Crystal, Space group, Case, Theory, Remark, Result
Sn2Si4C3Ge3, Cm, +1.2% biaxial strain in the (010) plane, DFT (r2SCAN), doubtful, density of states N(E) averaged over approximately EF ± 0.4 eV 0.154 states/eV per atom
Lu2CoIn3, #194, without spin polarization, DFT (PBEsol), -, density of states N(E) averaged over approximately EF ± 0.4 eV 0.686 states/eV per atom; E − E(FM start) 0.66 meV per Co atom